Calculated properties

| crystal | symmetry | theory | E_form [eV/atom] |
|---|---|---|---|
| YCoGa2 | Cmmm | r²SCAN | -0.5 |
| Sr2Ag2Al | C2/m, #12 | r²SCAN | -0.3 |
| PuBO3 | P21/m | r²SCAN | -3.1 |
| LaYBiTe | R3m | r²SCAN+rVV10 | -1.5 |